Computed values

- dissociation of adsorbed C₂H₂ into 2 adsorbed CH on Rh(111) with 3.0 preadsorbed CHC per nm², 1.01 nm² of surface per periodic cell: optB88-vdW//rev-vdW-DF2 (remark: not checked against measurements) reaction energy (each species adsorbed separately) -0.45 eV
- the reaction Ti(N(CH3)2)3(Cp)* → Ti(CH3NCH2)(N(CH3)2)2(Cp)* + H* on Si-terminated C54-TiSi2(111): harmonic transition-state theory on r2SCAN+rVV10//rev-vdW-DF2 (remark: the same calculation in rev-vdW-DF2 missed its lab check on barriers; the barrier may be too low, as DFT didn't follow the whole path) log10 of the forward rate constant in s⁻¹ (200 °C) 2.2, log10 of the forward rate constant in s⁻¹ (300 °C) 4.0, log10 of the forward rate constant in s⁻¹ (400 °C) 5.3, log10 of the backward rate constant in s⁻¹ (300 °C, per site at unit coverages) 5.5, log10 of the reaction probability per collision from the gas (300 °C) -5.3
- gaseous (benzene)(1,3-cyclohexadiene)ruthenium (Ru(C6H6)(chd)), C atom (bonded to 2 H and 2 C; one of 2 alike), free molecule: HSE06 ΔSCF on r2SCAN+rVV10 geometries (remark: its lab check passed, but lacked some of these elements) core-level C 1s binding energy (from the vacuum level, calibrated to one measured line) 289.71 eV, core-level C 1s binding-energy shift (relative to C bonded to 4 H in gaseous CH4) -1.13 eV
- gaseous Zr(NHMe)(OMe)3⁺, doublet, cation of: trimethoxo(methylamido)zirconium: ωB97X-D3(BJ) zero-point energy 4.845 eV
- the bcc Mo(110) / about 10 Å of melt-quenched TaN / fcc Cu(111) junction, mean of 3 small samples, listed from the bottom up, matched at 11:14 surface cells, strained by up to 1.7%, each crystal's close-packed rows turned from the last one's by 4°: r2SCAN + Landauer transport (remark: this method missed its lab check on sharp joins of pure metals; a learned potential made the glass) specific resistance 4.06 fΩ m²
- HfCl₄ on GaN(0001) where there are three F to every four outermost Ga atoms, adsorbed as the whole molecule, 0.95 per square nanometre: ωB97M-V//r2SCAN+rVV10 (remark: not checked against measurements; the slab has an unscreened polarization field; a bond of the surface opens) adsorption energy (negative if bound) -3.12 eV
- [Fe(C₂H₃O₂)(H₂O)₅]²⁺ in aqueous solution, octahedral, sextet, ligand bound by 1 carboxyl O; ligand, in any protonation state: acetate: B3LYP-D4/C-PCM with 12 explicit outer waters mean bond length from Fe to the ligand's carboxyl O 1.963 Å, mean bond length from Fe to water 2.061 Å, number of hydrogen bonds donated to the outer waters 9, number of hydrogen bonds accepted from the outer waters 3
- P-4m2 Si₃Ge doped with 1.5×10²¹ cm⁻³ Al (4.17% of the Si sites), ordered alloy, periodic array of neutral dopants, site beside 2 Si and 2 Ge, at the undoped r2SCAN lattice, site symmetry mm2, no spin-orbit coupling: TASK on r2SCAN geometries (remark: not checked against measurements; another form is close in energy, and other methods may prefer it) band velocity relative to the undoped band's (corrected for the array's band folding, at the Fermi surface) 0.98, spectral weight kept by the unfolded band (at the Fermi surface) 81 %, share of the band on Al (at the Fermi surface) 5.1 %, share of the band on the replaced atom before doping (at the Fermi surface) 2.8 %